DFT (r2SCAN) run on ScRuSn (P4/nmm) finished: nearest neighbours (Ru–Sn) = 2.71 Å, nearest neighbours (Sc–Ru) = 2.77 Å
DFT (r2SCAN) run on TiW7 (P4/mmm) finished: nearest neighbours (Ti–W) = 2.74 Å, nearest neighbours (W–W) = 2.74 Å
r2SCAN+rVV10 run on C22H16N2O (P1) finished: nearest neighbours (C–H) = 1.08 Å, nearest neighbours (C–O) = 1.22 Å, nearest neighbours (C–C) = 1.33 Å, nearest neighbours (C–N) = 1.39 Å
r2SCAN+rVV10 run on KCaBr2Cl (Cmcm) finished: nearest neighbours (Ca–Cl) = 2.72 Å, nearest neighbours (Ca–Br) = 2.90 Å, nearest neighbours (K–Cl) = 3.12 Å
DFT (r2SCAN) run on Y2RhSi2 (C2/m) finished: nearest neighbours (Rh–Si) = 2.42 Å, nearest neighbours (Si–Si) = 2.54 Å, nearest neighbours (Y–Si) = 2.89 Å
DFT (r2SCAN) run on BaTaRuAs2 (I-4m2) finished: nearest neighbours (Ru–As) = 2.57 Å, nearest neighbours (Ta–As) = 2.57 Å, nearest neighbours (Ba–As) = 3.40 Å
DFT (r2SCAN) run on K3IrF6 (P21/c) finished: nearest neighbours (Ir–F) = 2.02 Å, nearest neighbours (K–F) = 2.53 Å
DFT (r2SCAN) run on Y3Fe2Ge4 (C2/m) finished: nearest neighbours (Fe–Ge) = 2.38 Å, nearest neighbours (Y–Ge) = 2.96 Å
r2SCAN+rVV10 run on K3SiTe3 (C2/m) finished: nearest neighbours (Si–Si) = 2.39 Å, nearest neighbours (Si–Te) = 2.52 Å, nearest neighbours (K–Te) = 3.44 Å
DFT (r2SCAN) run on Cu6TaVSe8 (P-4m2) finished: nearest neighbours (V–Se) = 2.35 Å, nearest neighbours (Cu–Se) = 2.39 Å, nearest neighbours (Ta–Se) = 2.44 Å
DFT (r2SCAN) run on CaLaCu10 (Pmmm) finished: nearest neighbours (Cu–Cu) = 2.47 Å, nearest neighbours (Ca–Cu) = 2.89 Å, nearest neighbours (La–Cu) = 2.97 Å
r2SCAN+U run on Ni6OF11 (Amm2) finished: nearest neighbours (Ni–O) = 1.91 Å, nearest neighbours (Ni–F) = 1.99 Å
DFT (r2SCAN) run on CaRuGa (P4/nmm) finished: nearest neighbours (Ru–Ga) = 2.48 Å, nearest neighbours (Ca–Ru) = 3.00 Å
r2SCAN+U+rVV10 run on MoIBr3 (C2/m) finished: nearest neighbours (Mo–Br) = 2.52 Å, nearest neighbours (Mo–I) = 2.82 Å
DFT (r2SCAN) run on K5AuF8 (I-4) finished: nearest neighbours (Au–F) = 1.94 Å, nearest neighbours (K–F) = 2.56 Å
r2SCAN+rVV10 run on FrAm2Cl8 (C2/m) finished: nearest neighbours (Am–Cl) = 2.74 Å, nearest neighbours (Fr–Cl) = 3.51 Å
r2SCAN+rVV10 run on NaPmSe2 (R-3m) finished: nearest neighbours (Pm–Se) = 2.94 Å, nearest neighbours (Na–Se) = 3.03 Å
DFT (r2SCAN) run on La4Co2Sn (Cc) finished: nearest neighbours (La–Co) = 2.34 Å, nearest neighbours (Co–Sn) = 2.65 Å
DFT (r2SCAN) run on MnSc2S4 (C2/m) finished: nearest neighbours (Sc–S) = 2.52 Å, nearest neighbours (Mn–S) = 2.53 Å
r2SCAN+rVV10 run on Cs2KAsCl6 (Fm-3m) finished: nearest neighbours (As–Cl) = 2.49 Å, nearest neighbours (K–Cl) = 2.92 Å, nearest neighbours (Cs–Cl) = 3.83 Å
DFT (r2SCAN) run on MgRu4Sb12 (Im-3) finished: nearest neighbours (Ru–Sb) = 2.63 Å, nearest neighbours (Mg–Sb) = 3.48 Å
r2SCAN+U run on NaFeP2O7-II finished: nearest neighbours (P–O) = 1.50 Å, nearest neighbours (Fe–O) = 1.95 Å, nearest neighbours (Na–O) = 2.38 Å
DFT (r2SCAN) run on La2Mg4AgAu (Amm2) finished: nearest neighbours (Mg–Au) = 2.79 Å, nearest neighbours (Mg–Ag) = 2.83 Å, nearest neighbours (La–Ag) = 3.04 Å, nearest neighbours (La–Au) = 3.06 Å
DFT (r2SCAN) run on Yb2Zn(SO4)2(TeO3)2 (P-1) finished: nearest neighbours (S–O) = 1.47 Å, nearest neighbours (Te–O) = 1.87 Å, nearest neighbours (Zn–O) = 2.02 Å, nearest neighbours (Yb–O) = 2.21 Å